We ran harmonic transition-state theory on RPBE//rev-vdW-DF2 on the reaction SiCl2N(C(CH3)(NCH3))(CH3)* → SiClN(C(CH3)(NCH3))(CH3)* + Cl* on Sc/Si-terminated ScSi(010) (axes c < a < b) and found that its log10 of the rate constant of the forward reaction in s⁻¹ at 200 °C is 10.6, its log10 of the rate constant of the forward reaction in s⁻¹ at 300 °C is 11.0 and its log10 of the rate constant of the forward reaction in s⁻¹ at 400 °C is 11.2.

We ran DFT (r2SCAN) on Cu substituting for Zr at the I2 intrinsic stacking fault on (0001) in Zr (zirconium) [P63/mmc] (remark: this method missed its lab check) and found that its Δγ per 1% of sites (dilute random solution estimate) is -7.2 mJ/m².

When cyclo[CH(Si)CHCHCHCH] adsorbed on Ni/Si-terminated NiSi(010) (axes b < a < c) is calculated with r²SCAN+rVV10//rev-vdW-DF2 (remark: the same calculation in rev-vdW-DF2 missed its lab check), the formation energy taking SiH4(g), CH4(g) and H2(g) as reference states is 4.97 eV.

When decomposition of adsorbed Ru(PF3)5 to adsorbed Ru(PF3)4 and adsorbed PF3 on Ru(0001) with 3.8 preadsorbed N atoms per nm² (1.59 nm² surface supercell) is calculated with harmonic transition-state theory on RPBE//rev-vdW-DF2 (remark: an adsorbed state may be short-lived; the barrier may be too high, as the path starts above the reactants' lowest state; further bonds break past the saddle), the log10(k_rev/s⁻¹) at 300 °C, per site at unit coverages is -11.9.

We ran LC-ωPBE-D3(BJ)/SMD//B3LYP-D4 on the aqueous cleavage of the Ge-Si bond of GeH2(SiH3)-SiH3 (a cluster model of SiGe) by OH⁻ with N(CH3)4⁺ (3 further explicit waters, etchant at 1 mol/L, its parts already together, direct path with no adduct) (remark: this method missed its lab check; ωB97M-V's barriers for Ge and SiGe are far above those from measured etch rates) and found that its overall free-energy barrier ΔG‡ (25 °C, largest climb from the reactants or any earlier minimum) is 123.2 kJ/mol and its log10(k_Eyring/s⁻¹) per bond at 25 °C with 1 mol/L pre-associated etchant is -8.8.

When the gas-phase dissociative ionization e⁻ + GaMe2(SiH3) → GaMe2 + SiH3⁺ + 2 e⁻ is calculated with r²SCAN-D4//ωB97X-D3(BJ) (remark: not checked against measurements), the thermochemical onset at 0 K is 11.12 eV.

When the reaction [C5H7O2]* + MoO2Cl2 → Cl* + [C5H7O2]MoO2Cl* at a full inhibitor layer of acetylacetone (enol) (bound by Hacac + OH* → C5H7O2* + H2O; 3.0 per nm²), less one molecule per cell, on hydroxylated m-ZrO2(-111) with 4.5 bridging OH/nm² (1.33 nm² surface unit cell, gas-phase pressure of 10 Pa) is calculated with transition-state theory on ωB97M-V//r²SCAN+rVV10 (remark: not checked against measurements; the product can fall back, so it assumes a further step that takes 1 s; the reference layer relaxed to a lower form; with estimated vibrations), the log₁₀ of the net reaction rate per surface site (s⁻¹) at 250 °C, side reactions ignored is -6.6, the log₁₀ of the net reaction rate per surface site (s⁻¹) at 400 °C, side reactions ignored is -8.3 and the log₁₀ of the net reaction rate per surface site (s⁻¹) at 550 °C, side reactions ignored is -9.5.

We ran a mean-field microkinetic model on RPBE//rev-vdW-DF2 (worse than guessing on published processes) on thermal ALD of Mo3Si on Si-terminated Mo3Si(110) from MoI4, then Si2H6 (doses: 10 Pa for 2 s then 100 Pa for 10 s, with 5 s purges) (remark: this model missed its lab check; growth from the precursor alone may be false; some by-products' volatility is assumed; self-limited growth, off the film's composition) and found that its net Mo loading per cycle at T = 100 °C is 3.6 atoms/nm² and its net Si loading per cycle at T = 100 °C is 7.3 atoms/nm².

When a gallium substitutional (GaSi) in Si (silicon) (net charge -1 per defect, number density 1 x 10^20/cm^3, scattering by free charge carriers excluded) is calculated with HSE06 (partly with r²SCAN force constants) + T-matrix and Boltzmann transport (remark: the same calculation in r2SCAN missed its lab check on dopants that give free carriers), the lattice thermal conductivity (T = 300 K, boundary mean free path Λb = 20 nm) is 14.1 W/(m K), the lattice thermal conductivity (T = 300 K, boundary mean free path Λb = 100 nm) is 28.6 W/(m K) and the lattice thermal conductivity (T = 300 K, boundary mean free path Λb = 1000 nm) is 49.0 W/(m K).

When the gas-phase reaction SiI4 + H2O → SiI3(OH) + HI is calculated with transition-state theory on ωB97M(2)//PBE0-D3(BJ) (remark: not checked against measurements; the barrier from the reactants' complex may be much higher), the common logarithm of the pseudo-unimolecular rate constant in s⁻¹ at 200 °C with the co-reactant at 100 Pa is -6.1, the common logarithm of the pseudo-unimolecular rate constant in s⁻¹ at 300 °C with the co-reactant at 100 Pa is -4.4 and the common logarithm of the pseudo-unimolecular rate constant in s⁻¹ at 400 °C with the co-reactant at 100 Pa is -3.3.

We ran ωB97M-V/SMD//B3LYP-D4 on the second TS of Si-N bond scission by NH3 in aqueous solution (Si(NH2)3-NHSiH3 cluster model of silicon nitride) (3 further explicit waters, etchant at 1 mol/L, associative path; at this point: H transfer) and found that its Si-N Wiberg bond order (bond to the leaving group) is 0.50, its IAO-derived charge of the silicon center is 1.67 e and its IAO charge on the leaving N is -1.02 e.

When a stack of α-In2Se3-type Ga2Se3 (fourfold side up), α-In2Se3-type Ga2Se3 (fourfold side down) and α-In2Se3-type Ga2Se3 (fourfold side down) (bottom to top) in AcBbA BaAcB AbBcA stacking (sites lettered from the bottom, anions in capitals) is calculated with DFT-LDA (remark: not checked against measurements; rough, as the gap is nearly or fully closed), the mean electrostatic potential at the atomic positions in layer 2 referenced to that in layer 1 (bottom layer counted first) is 103.4 mV and the mean electrostatic potential at the atomic positions in layer 3 referenced to that in layer 2 (bottom layer counted first) is -884.7 mV.